Within ωB97M-V/SMD//B3LYP-D4, the Si-H cleavage reaction between the HF₂⁻ anion and SiGe in aqueous media (cluster model: Si(GeH₃)₃-H) (3 further explicit waters, etchant at 1 mol/L, associative path) (remark: this method missed its lab check) is found to have a gas-phase electronic part of the Gibbs energy barrier at 25 °C of -29.6 kJ/mol, a continuum solvation part of the Gibbs energy barrier at 25 °C of 64.8 kJ/mol, a zero-point part of the Gibbs energy barrier at 25 °C of 0.0 kJ/mol, a thermal enthalpy part of the Gibbs energy barrier at 25 °C of 2.2 kJ/mol and an entropic (-TΔS) part of the Gibbs energy barrier at 25 °C of 52.5 kJ/mol.

An O atom (of a hydroxyl; neighbours Ga at 1.93 Å (which has 4 O), In at 2.28 Å (6 O); H at 1.010 Å; 1.01 Å from the defect) at interstitial H (charge +1; as a hydroxyl; nearest metals Ga at 2.4 Å, In at 2.7 Å, Ga at 2.8 Å, In at 2.8 Å and In at 2.8 Å) in amorphous indium gallium zinc oxide with an atomic ratio of In:Ga:Zn = 4:2:3 was studied in r²SCAN with a full core hole (remark: such values missed their lab check; a learned potential made the glass), where its shift of the onset of the O K-edge absorption (relative to the same atom without the defect) equals 1.79 eV and its shift of the centroid of the O K-edge absorption (relative to the same atom without the defect) equals 1.41 eV.

Within LAK on r²SCAN geometries, N-doped Ge (Fd-3m, 2.0×10²⁰ cm⁻³, 0.463 at.% substitutional N) (periodic array of neutral dopants, at the undoped r2SCAN lattice, no spin-orbit coupling, conduction band edge taken at L) (remark: not checked against measurements) is found to have a share of the conduction band edge on N of 0.6 % and a spin splitting of the conduction band edge (minority minus majority) of 0.008 eV.

the aqueous oxidation of the Si-Si bond of Si(OSiH3)(SiH3)2-SiH3 (a cluster model of silicon under its native oxide) by peracetic acid (3 further explicit waters, etchant at 1 mol/L, multistep oxidation) was studied in ωB97M-V/C-PCM//B3LYP-D4 (remark: this method missed its lab check; in ωB97M-V/SMD it lies below a neighboring minimum, so is no barrier from that side), where its Gibbs energy of the first transition state relative to the separated reactants (Si-O forms and 2 H transfers, 25 °C) equals 81.3 kJ/mol.